## Ta3NbMoS10 (space group #160)
r²SCAN+D3(BJ) results
lattice constant a: 3.293 Å
c lattice constant: 91.19 Å

## V3W (space group #123), molybdenum substitutional on tungsten (Mo(W)), 1 out of 8
DFT (r2SCAN) results
lattice constant a: 4.282 Å
c lattice constant: 3.032 Å
average bond length at the dopant site (8 nearest neighbors): 2.613 Å
relative change in volume per atom: -0.101 %